Q: What does ωB97M-V/C-PCM//B3LYP-D4 give for the cleavage of the Ti–O bond by aqueous OH⁻ in the Ti(OH)3-OTi(OH)3 cluster model of TiO2 (1 explicit waters beyond the reactants, c(etchant) = 1 mol/L, hydrolysis) (remark: this method missed its lab check; the change with temperature is unreliable; the metal has fewer neighbors than in many solids, so may react far more easily than its film; the metal may hold too few waters; with so few waters the barrier may be far off; ωB97M-V's barriers on metals are below measured ones; forms with a further bridge, which can be much lower, were left out)?
A: The log₁₀(k_TST/s⁻¹) per bond (80 °C, [etchant] = 1 M) is 9.1.

Task: estimate the LC-ωPBE-D3(BJ)/SMD//B3LYP-D4 result for H3O⁺-assisted hydrolysis of SiF3–N(CH3)2 (a cluster mimicking SiCN) at the Si–N bond in water (with 3 extra explicit water molecules and 1 M etchant, via an associative route) (remark: this method missed its lab check; the change with temperature is unreliable; ωB97M-V's Si-N barriers are far below those from measured etch rates).
Answer: log₁₀(k_TST/s⁻¹) per bond (80 °C, [etchant] = 1 M) 3.6 and log₁₀(k_TST/s⁻¹) per bond (160 °C, [etchant] = 1 M) 3.6

Task: estimate the PBE0-D3(BJ)/SMD//B3LYP-D4 result for aqueous-phase rupture of the Si–O linkage by H3PO4 in titanium silicate modeled as the cluster Si(OH)3-OTi(OH)3 (with 3 extra explicit water molecules and 1 M etchant, via an associative route) (remark: this method missed its lab check; the change with temperature is unreliable; the metal has fewer neighbors than in many solids, so may react far more easily than its film; the metal may hold too few waters; forms with a further bridge, which can be much lower, were left out).
Answer: log₁₀(k_TST/s⁻¹) per bond (80 °C, [etchant] = 1 M) 3.3 and log₁₀(k_TST/s⁻¹) per bond (160 °C, [etchant] = 1 M) 3.1

Q: What does LC-ωPBE-D3(BJ)/SMD//B3LYP-D4 give for the aqueous cleavage of the Si-C bond of SiF3-C≡CH (a cluster model of a low-k film, as made or after a plasma) by water (neat H₂O, associative path, 3 added explicit H₂O) (remark: this method missed its lab check; the change with temperature is unreliable)?
A: The common logarithm of the transition-state theory (TST) rate per bond per second in pure water at 80 °C is 0.0 and the common logarithm of the transition-state theory (TST) rate per bond per second in pure water at 160 °C is 1.0.

Task: estimate the r2SCAN-D4/SMD//B3LYP-D4 result for the cleavage of the W–O bond by HF in water for the WO2(OH)-OWO2OH cluster model of WO3 (with 6 extra explicit water molecules and 1 M etchant, route where the new group first attaches to the metal) (remark: this method missed its lab check; the change with temperature is unreliable; the metal has fewer neighbors than in many solids, so may react far more easily than its film; the metal may hold too few waters; ωB97M-V's barriers on metals are below measured ones; forms with a further bridge, which can be much lower, were left out).
Answer: log₁₀(k_TST/s⁻¹) per bond (80 °C, [etchant] = 1 M) 4.7

Q: What does LC-ωPBE-D3(BJ)/SMD//B3LYP-D4 give for the breaking in water of the tin–oxygen bond of Sn(OH)3-OSn(OH)3, a cluster mimicking SnO2, by NH2OH binding through its own oxygen (with 3 extra explicit water molecules and 1 M etchant, route where the new group first attaches to the metal) (remark: this method missed its lab check; the change with temperature is unreliable; the metal has fewer neighbors than in many solids, so may react far more easily than its film; the metal may hold too few waters; ωB97M-V's barriers on metals are below measured ones; forms with a further bridge, which can be much lower, were left out)?
A: The log₁₀(k_TST/s⁻¹) per bond (80 °C, [etchant] = 1 M) is 7.2.

Task: estimate the ωB97M-V/C-PCM//B3LYP-D4 result for the cleavage of the Ta–O bond by aqueous H2PO4⁻ in the TaO(OH)2-OTaO(OH)2 cluster model of Ta2O5 (with 3 extra explicit water molecules and 1 M etchant, route where the new group first attaches to the metal) (remark: this method missed its lab check; the change with temperature is unreliable; the metal has fewer neighbors than in many solids, so may react far more easily than its film; the metal may hold too few waters; ωB97M-V's barriers on metals are below measured ones; forms with a further bridge, which can be much lower, were left out).
Answer: log₁₀(k_TST/s⁻¹) per bond (80 °C, [etchant] = 1 M) 1.4 and log₁₀(k_TST/s⁻¹) per bond (160 °C, [etchant] = 1 M) 3.4

Task: estimate the ωB97M-V/C-PCM//B3LYP-D4 result for water-induced Ti–O bond scission in aqueous Ti(OH)3-OTi(OH)3 (a molecular model of TiO2) (1 extra explicit H2O, pure water, hydrolysis) (remark: this method missed its lab check; the change with temperature is unreliable; the metal has fewer neighbors than in many solids, so may react far more easily than its film; the metal may hold too few waters; ωB97M-V's barriers on metals are below measured ones; forms with a further bridge, which can be much lower, were left out).
Answer: common logarithm of the transition-state theory (TST) rate per bond per second in pure water at 80 °C 5.7 and common logarithm of the transition-state theory (TST) rate per bond per second in pure water at 160 °C 5.5

Q: What does PBE0-D3(BJ)/SMD//B3LYP-D4 give for the wet-etch step in which HF and H3O⁺ in water jointly break the Ti-O bond of the TiO2 cluster model TiF3-OTi(OH)3 (route starting with metal binding of the new group, in 1 M pre-associated etchant with 3 extra explicit solvent waters) (remark: this method missed its lab check; the change with temperature is unreliable; the metal has fewer neighbors than in many solids, so may react far more easily than its film; the metal may hold too few waters; ωB97M-V's barriers on metals are below measured ones; forms with a further bridge, which can be much lower, were left out)?
A: The log10(k_Eyring/s⁻¹) per bond at 80 °C with 1 mol/L pre-associated etchant is 5.5.

Q: What does ωB97M-V/C-PCM//B3LYP-D4 give for SiGe etching by aqueous HF2⁻ plus NH4⁺ (cluster Si(OH)3-GeH3, Si-Ge bond broken) (extra explicit H2O: 3, etchant: 1 mol/L, preassociated, mechanism: associative) (remark: this method missed its lab check; the change with temperature is unreliable; ωB97M-V's barriers for Ge and SiGe are far above those from measured etch rates)?
A: The log10(k_Eyring/s⁻¹) per bond at 80 °C with 1 mol/L pre-associated etchant is 3.9.

Q: What does ωB97M-V/C-PCM//B3LYP-D4 give for the aqueous cleavage of the Si-H bond of SiH-H on an edge of a ten-atom cage cut from silicon and capped with H, as on a (100) face (a cluster model of silicon) by HF with H3O⁺ (adduct-free direct pathway, 1 M etchant as a preformed complex, 3 added explicit waters) (remark: this method missed its lab check; the change with temperature is unreliable)?
A: The log10(k_Eyring/s⁻¹) per bond at 80 °C with 1 mol/L pre-associated etchant is -5.6.

Task: estimate the ωB97M-V/C-PCM//B3LYP-D4 result for the InF2(H2O)-NHIn(OH)2(H2O) + H2O2(aq) In-N bond-cleavage step without O-O scission, on a cluster model of InN (with 3 extra explicit water molecules and 1 M etchant, route where the new group first attaches to the metal) (remark: this method missed its lab check; the change with temperature is unreliable; the metal has fewer neighbors than in many solids, so may react far more easily than its film; the metal may hold too few waters; ωB97M-V's barriers on metals are below measured ones; forms with a further bridge, which can be much lower, were left out).
Answer: log₁₀(k_TST/s⁻¹) per bond (80 °C, [etchant] = 1 M) 2.3

Task: estimate the DLPNO-CCSD(T)/CBS//B3LYP-D4 plus ωB97M-V/SMD solvation result for aqueous cleavage of the Si-C bond of Si(OH)F2-CH2SiH3 (a cluster model of SiC or SiCO) by two HF molecules (extra explicit H2O: 3, etchant: 1 mol/L, preassociated, mechanism: associative) (remark: this method missed its lab check; the change with temperature is unreliable; B3LYP-D4 and ωB97M-V disagree, so the saddle may be misplaced).
Answer: log10(k_Eyring/s⁻¹) per bond at 80 °C with 1 mol/L pre-associated etchant -9.9

Task: estimate the PBE0-D3(BJ)/SMD//B3LYP-D4 result for the cleavage of the Si–N bond by HF in water for the SiF3-N(CH3)SiH3 cluster model of SiCN (with 3 extra explicit water molecules and 1 M etchant, via an associative route) (remark: this method missed its lab check; the change with temperature is unreliable; ωB97M-V's Si-N barriers are far below those from measured etch rates).
Answer: log₁₀(k_TST/s⁻¹) per bond (80 °C, [etchant] = 1 M) 5.8

Q: What does r2SCAN-D4/SMD//B3LYP-D4 give for H3O⁺-assisted hydrolysis of SiH3–GeH3 (a cluster mimicking SiGe) at the Si–Ge bond in water (explicit solvation by 3 extra waters, 1 molar etchant, direct channel, not via an adduct) (remark: this method missed its lab check; the change with temperature is unreliable; probably too high, as the hydronium must stay beside the bond; ωB97M-V's barriers for Ge and SiGe are far above those from measured etch rates)?
A: The log₁₀(k_TST/s⁻¹) per bond (80 °C, [etchant] = 1 M) is -10.6 and the log₁₀(k_TST/s⁻¹) per bond (160 °C, [etchant] = 1 M) is -8.0.

Q: What does PBE0-D3(BJ)/SMD//B3LYP-D4 give for OH⁻ cleavage of the Ge-O bond in Ge(SiH3)3-OH, a cluster model of SiGe, in aqueous solution (with 3 extra explicit water molecules and 1 M etchant, via an associative route) (remark: this method missed its lab check; the change with temperature is unreliable)?
A: The log₁₀(k_TST/s⁻¹) per bond (80 °C, [etchant] = 1 M) is 6.4.

Task: estimate the LC-ωPBE-D3(BJ)/SMD//B3LYP-D4 result for the GeH2(OH)-TeGeH3 + Br2 reaction in water (Ge–Te bond oxidation, cluster model of GeTe) (reactants plus 3 explicit H2O, etchant conc. 1 M, multistep oxidative route) (remark: this method missed its lab check; the change with temperature is unreliable).
Answer: log₁₀(k_TST/s⁻¹) per bond (80 °C, [etchant] = 1 M) 7.5

Q: What does PBE0-D3(BJ)/SMD//B3LYP-D4 give for the aqueous wet-etch step in which HF breaks the Si-Cl bond of Si(SiH3)3-Cl (a cluster model for silicon previously etched with a halogen) (with 3 extra explicit water molecules and 1 M etchant, via an associative route) (remark: this method missed its lab check; the change with temperature is unreliable; a lower path may exist)?
A: The log₁₀(k_TST/s⁻¹) per bond (80 °C, [etchant] = 1 M) is 6.7.

Task: estimate the LC-ωPBE-D3(BJ)/SMD//B3LYP-D4 result for the Ge–Si bond oxidation reaction between GeH3-SiH3 (cluster representation of SiGe) and the aqueous H2O2/NH3 system (microsolvated by 3 additional waters, 1 M etchant with its components preassociated, oxidation via a stepwise route) (remark: this method missed its lab check; the change with temperature is unreliable; ωB97M-V's barriers for Ge and SiGe are far above those from measured etch rates).
Answer: log10(k_Eyring/s⁻¹) per bond at 80 °C with 1 mol/L pre-associated etchant -3.7

Q: What does LC-ωPBE-D3(BJ)/SMD//B3LYP-D4 give for Ge-H bond oxidation by H2O2 in water (SiGe cluster model Ge(SiH3)2(OH)-H) (reactants plus 3 explicit H2O, etchant conc. 1 M, multistep oxidative route) (remark: this method missed its lab check; the change with temperature is unreliable; ωB97M-V's barriers for Ge and SiGe are far above those from measured etch rates)?
A: The log₁₀(k_TST/s⁻¹) per bond (80 °C, [etchant] = 1 M) is -14.2.

Q: What does ωB97M-V/C-PCM//B3LYP-D4 give for wet-chemical oxidation of the Ge-Ge bond in the germanium model cluster GeH(OH)2-GeH3 by aqueous H2O2 containing NH3 (microsolvated by 3 additional waters, 1 M etchant with its components preassociated, oxidation via a stepwise route) (remark: this method missed its lab check; the change with temperature is unreliable; ωB97M-V's barriers for Ge and SiGe are far above those from measured etch rates)?
A: The log10(k_Eyring/s⁻¹) per bond at 80 °C with 1 mol/L pre-associated etchant is -3.7.

Task: estimate the PBE0-D3(BJ)/SMD//B3LYP-D4 result for the aqueous reaction Si(NHSiH3)2(NH2)-NH2 + HF + H3PO4 (Si–N cleavage, silicon nitride cluster model) (extra explicit H2O: 3, etchant: 1 mol/L, preassociated, mechanism: associative) (remark: this method missed its lab check; the change with temperature is unreliable; ωB97M-V's Si-N barriers are far below those from measured etch rates).
Answer: log10(k_Eyring/s⁻¹) per bond at 80 °C with 1 mol/L pre-associated etchant 6.7 and log10(k_Eyring/s⁻¹) per bond at 160 °C with 1 mol/L pre-associated etchant 8.2

Task: estimate the r2SCAN-D4/SMD//B3LYP-D4 result for the aqueous-phase reaction of H2O with Si(SiH3)F2-SiH3 (Si cluster model) that breaks the Si-Si bond (neat H₂O, associative path, 6 added explicit H₂O) (remark: this method missed its lab check; the change with temperature is unreliable).
Answer: common logarithm of the transition-state theory (TST) rate per bond per second in pure water at 80 °C 2.5 and common logarithm of the transition-state theory (TST) rate per bond per second in pure water at 160 °C 2.8

Q: What does ωB97M-V/C-PCM//B3LYP-D4 give for the cleavage of the W–O bond by aqueous OH⁻ in the WO2(OH)-OWO2OH cluster model of WO3 (1 explicit waters beyond the reactants, c(etchant) = 1 mol/L, hydrolysis) (remark: this method missed its lab check; the change with temperature is unreliable; the metal has fewer neighbors than in many solids, so may react far more easily than its film; the metal may hold too few waters; with so few waters the barrier may be far off; ωB97M-V's barriers on metals are below measured ones; forms with a further bridge, which can be much lower, were left out)?
A: The log₁₀(k_TST/s⁻¹) per bond (80 °C, [etchant] = 1 M) is 7.5.

Task: estimate the r2SCAN-D4/SMD//B3LYP-D4 result for the aqueous cleavage of the Si-P bond of Si(OH)3-PH2 (a cluster model of phosphorus-doped silicon) by HF2⁻ (3 further explicit waters, etchant at 1 mol/L, associative path) (remark: this method missed its lab check; the change with temperature is unreliable).
Answer: log₁₀(k_TST/s⁻¹) per bond (80 °C, [etchant] = 1 M) 4.4

Task: estimate the r2SCAN-D4/SMD//B3LYP-D4 result for the aqueous reaction in which the HO2⁻ anion oxidizes the germanium–silicon bond of the SiGe model cluster GeH2F-SiH3 (reactants plus 3 explicit H2O, etchant conc. 1 M, multistep oxidative route) (remark: this method missed its lab check; the change with temperature is unreliable; counts from a minimum that may not be reached; ωB97M-V's barriers for Ge and SiGe are far above those from measured etch rates).
Answer: log₁₀(k_TST/s⁻¹) per bond (80 °C, [etchant] = 1 M) 6.9

Q: What does PBE0-D3(BJ)/SMD//B3LYP-D4 give for the Ge–O bond-breaking reaction between the F⁻ ion and GeH3-OH under aqueous conditions (with 3 extra explicit water molecules and 1 M etchant, via an associative route) (remark: this method missed its lab check; the change with temperature is unreliable; rough, as its top isn't a saddle)?
A: The log₁₀(k_TST/s⁻¹) per bond (80 °C, [etchant] = 1 M) is -1.0.

Q: What does r2SCAN-D4/SMD//B3LYP-D4 give for Si–Si bond scission by HF2⁻ in water for the silicon model cluster SiH2(SiH3)–SiH3 (with 4 extra explicit water molecules and 1 M etchant, via an associative route) (remark: this method missed its lab check; the change with temperature is unreliable)?
A: The log₁₀(k_TST/s⁻¹) per bond (80 °C, [etchant] = 1 M) is -3.5.

Q: What does PBE0-D3(BJ)/SMD//B3LYP-D4 give for the cleavage of the Si–O bond by aqueous OH⁻ in the Si(OSiH3)(OH)2-OSiH3 cluster model of SiO2 (with 4 extra explicit water molecules and 1 M etchant, via an associative route) (remark: this method missed its lab check; the change with temperature is unreliable)?
A: The log₁₀(k_TST/s⁻¹) per bond (80 °C, [etchant] = 1 M) is 2.1.

Task: estimate the r2SCAN-D4/SMD//B3LYP-D4 result for the aqueous oxidation of the Ge-H bond of GeH2(GeH3)-H (a cluster model of germanium) by H2O2 with NH3 (3 further explicit waters, etchant at 1 mol/L, its parts already together, one-step oxidation) (remark: this method missed its lab check; the change with temperature is unreliable; B3LYP-D4 and ωB97M-V disagree, so the saddle may be misplaced; ωB97M-V's barriers for Ge and SiGe are far above those from measured etch rates).
Answer: log10(k_Eyring/s⁻¹) per bond at 80 °C with 1 mol/L pre-associated etchant -2.8

Q: What does LC-ωPBE-D3(BJ)/SMD//B3LYP-D4 give for the breaking of the Zr-O bond by H3PO4(aq) in zirconium silicate modeled as the cluster Zr(OSiH3)2(OH)-OSiH3 (with 3 extra explicit water molecules and 1 M etchant, route where the new group first attaches to the metal) (remark: this method missed its lab check; the change with temperature is unreliable; the metal has fewer neighbors than in many solids, so may react far more easily than its film; the metal may hold too few waters; ωB97M-V's barriers on metals are below measured ones; forms with a further bridge, which can be much lower, were left out)?
A: The log₁₀(k_TST/s⁻¹) per bond (80 °C, [etchant] = 1 M) is 4.9 and the log₁₀(k_TST/s⁻¹) per bond (160 °C, [etchant] = 1 M) is 6.5.

Task: estimate the r2SCAN-D4/SMD//B3LYP-D4 result for the cleavage of the Ge–Si bond by aqueous HF2⁻ in the GeH2(SiH3)-SiH3 cluster model of SiGe (cluster-continuum, 1 added explicit waters, etchant at 1 M, direct pathway without adduct intermediate) (remark: this method missed its lab check; the change with temperature is unreliable; with so few waters the barrier may be far off; ωB97M-V's barriers for Ge and SiGe are far above those from measured etch rates).
Answer: log₁₀(k_TST/s⁻¹) per bond (80 °C, [etchant] = 1 M) -10.8